Task: estimate the r2SCAN+rVV10 result for LaGaBi2 in P6/mmm, no. 191.
Answer: calculated band gap 0.0 eV

Task: estimate the HSE06 result for Sr17MgCu18P18 in P-3m1, no. 164.
Answer: calculated band gap 0.5 eV

Q: What does DD-RSH-CAM with spin-orbit coupling give for BaHf(BO3)2 in R-3c, no. 167?
A: The calculated band gap is 8.7 eV.

Task: estimate the G0W0 with spin-orbit coupling result for Ba3Te2O9 in P63/mmc.
Answer: calculated band gap 5.3 eV

Task: estimate the G0W0 with spin-orbit coupling result for Ba2LaTaO6 in C2/m, no. 12.
Answer: calculated band gap 5.6 eV

Task: estimate the r2SCAN+rVV10 result for titanium trisulfide in P2_1/m, no. 11 (nonmagnetic calculation).
Answer: calculated band gap 0.5 eV
Experiment gives TiS3 (P21/m) a band gap of 1.3 eV.

Task: estimate the HSE06 result for ZrTiNbN4 in Amm2, no. 38.
Answer: calculated band gap 0.0 eV

Q: What does HSE06 give for Ir2Al in Pnma, no. 62?
A: The calculated band gap is 0.0 eV.

Task: estimate the HSE06 result for Gd8Lu7VO24 in P-1, no. 2.
Answer: calculated band gap 3.2 eV

Task: estimate the r2SCAN result for CsSn4S8 in R-3m, no. 166.
Answer: calculated band gap 0.0 eV

Task: estimate the G0W0 with spin-orbit coupling result for defect chalcopyrite cadmium gallium selenide.
Answer: calculated band gap 2.6 eV
As measured, CdGa2Se4 (I-4) has a band gap of 2.43 eV (single crystal, photoelectric measurements).

Task: estimate the HSE06 result for ilmenite cadmium metastannate.
Answer: calculated band gap 2.8 eV
Experiment gives CdSnO3 (R-3) a band gap of 3.07 eV (ilmenite).

Q: What does HSE06 give for LiAgI2 in P3m1?
A: The calculated band gap is 3.3 eV.

Task: estimate the r2SCAN result for PtSc7B24O48 in P1, no. 1.
Answer: calculated band gap 1.5 eV

Task: estimate the r2SCAN result for Ca3Al2N4 in P2_12_12_1, no. 19.
Answer: calculated band gap 2.8 eV

Q: What does r2SCAN give for Ca5V3O12 in Pnma, no. 62?
A: The calculated band gap is 0.0 eV.

Q: What does GW (G0W0@r2SCAN) give for DyAgTe2 in P-42_1m, no. 113 (start: r²SCAN) (remark: 4f levels left out)?
A: The calculated band gap is 1.7 eV.

Task: estimate the HSE06 result for β-gallium(II) sulfide in P6_3/mmc, no. 194.
Answer: calculated band gap 2.4 eV
When GaS (P63/mmc) is measured, the band gap is 2.5 eV.

Q: What does r2SCAN give for FeCoPd6 in P4/mmm?
A: The calculated band gap is 0.0 eV.

Q: What does HSE06 give for Cs4U3Mo3O20 in P1?
A: The calculated band gap is 4.2 eV.

Task: estimate the G0W0 with spin-orbit coupling result for Ag2HgSiSeS3 in Cm, no. 8.
Answer: calculated band gap 1.4 eV

Task: estimate the r2SCAN result for Y3GaTe2 in Immm, no. 71.
Answer: calculated band gap 0.0 eV

Q: What does G0W0 with spin-orbit coupling give for cinnabar-type mercuric oxide?
A: The calculated band gap is 2.5 eV.
As measured, HgO (Pnma) has a band gap of 2.19 eV (photoconductivity).

Q: What does HSE06 give for SnSiO3 in P2/c?
A: The calculated band gap is 3.5 eV.

Task: estimate the HSE06 result for Ga5SnSb3Te in P1, no. 1.
Answer: calculated band gap 0.8 eV

Task: estimate the r2SCAN result for Mg5HfPt6 in Cmmm, no. 65.
Answer: calculated band gap 0.0 eV

Task: estimate the r2SCAN result for ferberite (iron tungstate) in P2/c, no. 13.
Answer: calculated band gap 0.4 eV

Task: estimate the r2SCAN+rVV10 result for Ta5S2 in I4/mmm, no. 139.
Answer: calculated band gap 0.0 eV

Q: What does HSE06 give for half-Heusler TiPtSn in F-43m, no. 216?
A: The calculated band gap is 1.3 eV.

Task: estimate the HSE06 result for In3AsTe3 in Cm.
Answer: calculated band gap 0.4 eV

Q: What does HSE06 give for BaSnS3 in Pnma, no. 62?
A: The calculated band gap is 1.7 eV.

Task: estimate the HSE06 result for Mn2VO5 in C2/c.
Answer: calculated band gap 1.6 eV